Simulation summary

RPBE run on zinc monoxide (ZnO) [P6₃mc, No. 186], wurtzite structure, in uniaxial strain normal to (0001), lateral lattice held (remark: not checked against measurements) finished: theoretical strength in uniaxial strain, taken at the first true-stress peak = 15.7 GPa, engineering strain corresponding to the ideal tensile strength = 11.1 %
HSE06 run on hydrogen interstitial (H_i) in the vicinity of the interface between HfO₂/SiO₂ and Si₀.₇₅Ge₀.₂₅(001) coherently strained to silicon, 0.3 Å into the amorphous SiO2 from interface 4, the lower (001) face of Si0.75Ge0.25 against SiO2, bonded to 1 O at charge +1, bonded to 1 Si at charge -1 (remark: one site in one model; one charge is only metastable; its rebonding leaves an atom further out short of a bond; not converged with the cell's size; its depth differs with its charge; this method missed its lab check; includes rebonding) finished: vertical trap level above EV of Si₀.₇₅Ge₀.₂₅, charge state 0 → -1 = 0.96 eV, E_relax after vertical transition (0 → -1) = 1.63 eV, ΔQ (0/-1) = 22.3 amu^½ Å
r2SCAN run on Rh [Fm-3m], in uniaxial strain normal to (110), lateral lattice held (remark: run without spin, though a magnetic state lies lower at the highest stress; past the first instability in r2SCAN) finished: volumetric strain at a tensile strain of 12% = 12.0 %, volumetric strain at a tensile strain of 15% = 15.0 %, volumetric strain at a tensile strain of 18% = 18.0 %, volumetric strain at a tensile strain of 21% = 21.0 %, volumetric strain at a tensile strain of 24% = 24.0 %, volumetric strain at a tensile strain of 27% = 27.0 %
HISS run on zinc-blende GaAs [F-43m], interstitial Ti, net spin 2 μB at charge +2 and 3 μB at charge +1 (remark: such barriers missed their lab check, and real ones can be far lower) finished: classical e⁻ capture barrier (CCD curve crossing, q_initial = +2) = 1.47 eV, Marcus-theory energy barrier to electron capture, initial charge +2 = 1.25 eV, hole capture barrier from Marcus theory (initial charge state +1) = 0.94 eV
harmonic transition-state theory on RPBE//rev-vdW-DF2 run on reaction CoCp(CO)2* → Co(cyclo[CCHCHCHCH])(CO)2* + H* on Si-terminated CoSi2(111) precovered with 6.1 I per nm², 1.49 nm² cell (remark: the layer rearranges into a higher form than its reference, and a lower one may exist; the search may have missed a lower arrangement of the layer; may be too fast, as any rise to the separated fragments isn't counted) finished: log10 of the reactive sticking coefficient at 300 °C, neglecting site blocking by the layer = -34.8
harmonic transition-state theory on optB88-vdW//rev-vdW-DF2 run on the reaction Al(C2H5)3Cl* + ZrCl3* → Al(C2H5)2Cl* + Zr(C2H5)Cl3* on Al-terminated D023-ZrAl3(110) (remark: the same calculation in rev-vdW-DF2 missed its lab check on barriers; the saddle is only one stage's, and another may be higher; DFT didn't follow the whole path) finished: log10 k_fwd (s⁻¹ per site, unit coverages) at 200 °C = 8.7, log10 k_fwd (s⁻¹ per site, unit coverages) at 300 °C = 9.2, log10 k_fwd (s⁻¹ per site, unit coverages) at 400 °C = 9.6, log10 of the site-normalized backward rate constant in s⁻¹ at unit coverages, 300 °C = 2.5
r2SCAN+rVV10 run on wurtzite Al₀.₆₇Sc₀.₃₃N(0001) capacitor with short-circuited W(110) electrodes, 8 cation planes thick, ordered alloy with zigzag chains of the rarer cation, bcc W strained to fit the film, abrupt single-domain model, with 1/3 N added for each outermost cation at its top interface, polarized toward the top interface, at the interface that the polarization points away from (remark: not checked against measurements) finished: number of contacts per unit area between film Sc and electrode W atoms = 15.7 per nm², shortest distance from a film scandium atom to an electrode tungsten atom = 2.70 Å, average Sc–W contact length (Sc in the film, W in the electrode) = 3.31 Å
RPBE run on Sb at the Σ7 (21-30)[0001] symmetric tilt grain boundary in hcp Ru, one solute atom per 0.61 nm² (remark: only its sign in r2SCAN was checked against measurements; the host has moments that may be an artifact) finished: change in ideal work of separation per segregant atom, Rice-Wang thermodynamic model, segregant remaining at its as-fractured site (negative if embrittling) = -0.97 eV
rev-vdW-DF2 run on the reaction CH3O* → CH3* + O* on Hf/N-terminated HfN(100) (remark: this method missed its lab check) finished: activation barrier relative to the adsorbed reactant = 1.99 eV
ωB97M-V/SMD//B3LYP-D4 run on transition state no. 3 for aqueous Si-Ge bond cleavage of the SiGe cluster model SiH₂(OH)-GeH₃ by OH⁻ together with a N(CH₃)₄⁺ ion, 3 further explicit waters, etchant at 1 mol/L, its parts already together, associative path; at this point: H transfer finished: charge of the central Si in Knizia's intrinsic atomic orbital scheme = 1.34 e, IAO charge on the leaving Ge = -0.09 e
harmonic transition-state theory on rev-vdW-DF2 run on reaction Si₃H₈* → SiH₃SiH₂* + SiH₃* on the Ni/Si termination of NiSi(111) precovered by iPr-amd at 1.3 per nm², 1.54 nm² cell, iPr-amd: N,N'-diisopropylacetamidinate (remark: this method missed its lab check on clean surfaces' barriers; an adsorbed state may be short-lived; only a state on top of the layer, and a chemisorbed one may have been missed; it may split as it lands; the layer rearranges into a higher form than its reference, and a lower one may exist) finished: base-10 logarithm of the forward reaction rate constant in s⁻¹ at 200 °C = 6.5, base-10 logarithm of the forward reaction rate constant in s⁻¹ at 300 °C = 7.2, base-10 logarithm of the forward reaction rate constant in s⁻¹ at 400 °C = 7.8
LDA run on bilayer of GaSe-type Ga2SSe (S-Ga-Ga-Se from the bottom) on ZrS2 sliding from AbC AbbA to AbC BccB stacking, sites lettered from the bottom, anions in capitals, strained to a common lattice (remark: not checked against measurements) finished: lattice constant = 3.614 Å, Δ(V_vac,top − V_vac,bottom) = -15.2 mV, switchable 2D polarisation (half the magnitude of the change in vertical dipole per unit area) = 0.067 pC/m, energy barrier to sliding out of AbC AbbA stacking = 29.64 meV per unit cell, areal sliding barrier from AbC AbbA stacking = 2.621 meV/Å^2, energy barrier to sliding out of AbC BccB stacking = 4.48 meV per unit cell